Calculated properties

## Fe6BGe2 in P-62m
DFT-PBEsol results
magnetic moment per atom: 1.39 μB per atom

## AgCuNi2O4 in P-6m2
AM05+SOC results
magnetic moment per atom: 0.19 μB per atom

## NbNi2 in #191, with the lattice vectors of MoNi2
LAK results
magnetic moment per atom: 0.00 μB per atom

## TiRuNiAl in #216, with the lattice vectors of TiRuRhAl
MS2 results
magnetic moment per atom: 0.25 μB per atom

## Co3Cu in #139
r²SCAN+rVV10 results
magnetic moment per atom: 1.43 μB per atom

## PtMnTe4 in #10
N12 results
remark: not the ground state
magnetic moment per atom: 0.47 μB per atom

## Ni4Au in R-3m
DFT-r2SCAN results
magnetic moment per atom: 0.60 μB per atom

## Mn3HgTe4 in #1, uniaxial [010] strain of +3%, laterally clamped
DFT-HSE06 results
magnetic moment per atom: 0.00 μB per atom